TiWSi4 (No. 22), (110) surface, film thickness 4.0 Å by PBEsol => mean distance to the nearest neighbour 2.542 Å, distance between the film's outermost nuclei 2.326 Å, shortest distance between two atoms 2.494 Å
GeSb2Te4 (GST124) (No. 166), (10-11) surface, film thickness 3.8 Å by PBEsol => mean distance to the nearest neighbour 2.880 Å, distance between the film's outermost nuclei 3.887 Å, shortest distance between two atoms 2.839 Å
ferroelectric lithium tantalate (No. 161), (11-20) surface, film thickness 10.3 Å by PBEsol => mean distance to the nearest neighbour 1.887 Å, distance between the film's outermost nuclei 9.649 Å
Sb2Se2Te (No. 166), atomically thin sheet, layer number N = 1 by PBE+D3(BJ) => mean distance to the nearest neighbour 2.868 Å, height between the outermost atoms 7.176 Å, lattice constant a 4.071 Å
VTiTaC3 (No. 107), (110) surface, film thickness 4.3 Å by PBEsol => mean distance to the nearest neighbour 2.057 Å, distance between the film's outermost nuclei 2.252 Å, shortest distance between two atoms 1.972 Å
tetragonal BaFe2As2 (I4/mmm), (100) surface, 5.9 Å film by PBEsol (remark: doubtful) => mean distance to the nearest neighbour 2.416 Å, distance between the film's outermost nuclei 4.361 Å, shortest distance between two atoms 2.174 Å
Ir2SbAsS2 (No. 4), (001) surface, film thickness 17.7 Å by PBEsol => mean distance to the nearest neighbour 2.376 Å, distance between the film's outermost nuclei 16.51 Å, shortest distance between two atoms 2.233 Å
ordered In0.25Ga0.75As0.75Sb0.25 (No. 8), (010) surface, film thickness 6.2 Å by PBEsol => mean distance to the nearest neighbour 2.497 Å, distance between the film's outermost nuclei 4.902 Å, shortest distance between two atoms 2.415 Å
PdNiSi4 (No. 166), (11-20) surface, film thickness 5.9 Å by PBEsol => mean distance to the nearest neighbour 2.349 Å, distance between the film's outermost nuclei 4.197 Å, shortest distance between two atoms 2.294 Å
MgCaO2 (R-3m), (10-10) surface, 4.6 Å film by PBEsol => mean distance to the nearest neighbour 2.034 Å, distance between the film's outermost nuclei 4.140 Å, shortest distance between two atoms 1.870 Å
orthorhombic manganese phosphide, (001) surface, film thickness 8.8 Å by PBE => mean distance to the nearest neighbour 2.274 Å, distance between the film's outermost nuclei 8.008 Å, shortest distance between two atoms 2.237 Å
B2 LuAu, (110) surface, film thickness 12.3 Å by r2SCAN => mean distance to the nearest neighbour 2.970 Å, distance between the film's outermost nuclei 9.899 Å, shortest distance between two atoms 2.906 Å